DFT results

ordered MgPbTe0.5S0.5Se (#2) / SevenNet-l3i5 (machine-learned potential) / transverse speed of sound in a polycrystal 1.837 km/s / elastic Debye temperature 205.8 K
tetragonal Cu3AsS4, Bi(As) defect, 1 of 4 replaced / GGA-PBEsol / substitution energy 0.2 eV
Au1 Ge2 Zr2(100) slab (#127), 13.6 Å thick film / DFT-LDA / work function 3.8 eV
Co1 La1 Pd1 Sb2 (#129) / PBEsol+DMFT / calculated band gap 0.0 eV
ordered AuBr0.5I0.5, Cl(I) defect in a sheet, 1 of 9 replaced / r²SCAN / lattice constant a 5.935 Å / lattice constant b 6.149 Å / height between the outermost atoms 4.231 Å / mean distance from the doped site to its 2 nearest neighbours 2.356 Å / change in area per atom -0.475 %
Fe4 Hf1 Mg1 (#216) / GGA-PBEsol / lattice constant a 6.787 Å
La3 O1 Sc1 (#221), H(i)^× defect, 35-site supercell / HSE / density of states within about 0.4 eV of the Fermi level 0.733 states/eV per atom
Ca2 O3 Sc1(001) slab (#71), 4.9 Å thick film / MS0 / work function 3.1 eV
Hf2PbC MAX phase(11-20) slab, 8.3 Å thick film / HSE (remark: doubtful: it includes the strain energy of another functional's geometry) / surface energy 2.0 J/m²
ordered In0.625Ga0.375Te0.5Se0.5 (#6), Br(Te) defect (site 4 of 4), 1 of 8 replaced / DFT-LDA / calculated gap between filled and empty levels 0.000 eV
Sc4AuZnGa2 (R-3m), neutral Sc-on-Au antisite, 32-atom cell, from the pure elements / PET-OMAD-S (machine-learned potential) / defect formation energy 1.9 eV
ordered Hf1.5Zr0.5CN (#160), Vac(Hf)^× defect (site 3 of 3), 32-atom cell, chemical potentials of the pure elements / TM (remark: doubtful: it includes the strain energy of another functional's geometry) / defect formation energy 6.1 eV